Simulation summary

crystal, space group, system, method, remark, surface energy [J m⁻²], lab value
GaInNSb, No. 156, "(11-20) surface, 3.9 Å thin film", RPBE+D3, doubtful: it includes the strain energy of another functional's geometry, 0.29, -
zincite (ZnO), -, "(10-10) surface, 5.6 Å thin film", MACE-MPA-0 (machine-learned potential), -, 0.81, -
fcc ScH2, -, "(110) surface, 6.7 Å thin film", PBEsol, -, 1.42, -
AgAl, R-3m, "(11-20) surface, 5.8 Å film", PBEsol, -, 1.02, -
Zn2BeSSe2, No. 156, "(11-20) surface, 3.8 Å thin film", PBEsol+D3(BJ), doubtful: it includes the strain energy of another functional's geometry, 0.51, -
Ga3PAs2, Imm2, "(010) surface, 11.8 Å film", PBE, -, 0.58, -
chalcopyrite AlCuTe2, -, "(110) surface, 4.2 Å thin film", PET-OMat-S+D3(BJ) (machine-learned potential), -, 0.50, -
ZnAlInO4, No. 160, "(11-20) surface, 4.9 Å thin film", PBE+D3, doubtful: it includes the strain energy of another functional's geometry, 1.41, -
NiPtSi2, No. 99, "(110) surface, 6.9 Å thin film", revPBE, doubtful: it includes the strain energy of another functional's geometry, 0.74, -
zuktamrurite (FeP2), -, "(010) surface, 14.1 Å thin film", r2SCAN, doubtful, 1.82, -
bcc Fe, Im-3m, "(001) surface, 17.0 Å film", PBEsol, -, 3.11, Fe (Im-3m): mean surface energy 2.1 J/m² (generally measured just below the melting point)
SnZnAsSb, No. 160, "(11-20) surface, 8.5 Å thin film", rev-vdW-DF2, doubtful: it includes the strain energy of another functional's geometry, 0.56, -
cubic PdSe2, -, "(010) surface, 9.4 Å thin film", LDA, doubtful: it includes the strain energy of another functional's geometry, 0.60, -
TaVO4, Cmmm, "(010) surface, 10.1 Å film", PBE, -, 0.50, -
NiCoGe2, No. 31, "(010) surface, 10.7 Å thin film", PET-OMat-S (machine-learned potential), -, 1.90, -
FeSi-type RuGe, -, "(001) surface, 7.3 Å thin film", rev-vdW-DF2, -, 1.88, -